Calculated properties

When bulk GaP (F-43m) is measured, the smallest direct gap is 2.77 eV (E0 transition). The (110) surface of cubic GaP (17.3 Å film) was studied in vdW-DF-C09, where its computed smallest direct gap equals 1.674 eV.